Computed values

When Al₃Ni₅ in Cmmm (cell chosen so that a < b) is calculated with TASK (remark: not checked against measurements), the ρλ along the a axis at constant λ is 11.0 ×10⁻¹⁶ Ω m², the (ρ₀λ)_b, constant mean free path is 17.9 ×10⁻¹⁶ Ω m², the (ρ₀λ)_c, constant mean free path is 10.9 ×10⁻¹⁶ Ω m² and the orientation-averaged ρ₀λ figure of merit in the constant-mean-free-path approximation is 12.6 ×10⁻¹⁶ Ω m².